Task: estimate the r2SCAN+rVV10 result for a (010)-oriented surface of palladium nickel telluride (Pd$_{2}$NiTe$_{2}$) in Ibam, No. 72 (5.6 Å thick).
Answer: surface energy σ 0.47 J m⁻²